## monoclinic Mn2Ge2Se3Te (space group Pm), uniaxial strain ∥ [100]: -2.4%
LDA (VWN) results
density of states within about 0.2 eV of the Fermi level: 0.337 states/eV per atom
spin polarisation near the Fermi level: -12.54 %
largest spin moment on one atom: 4.200 μB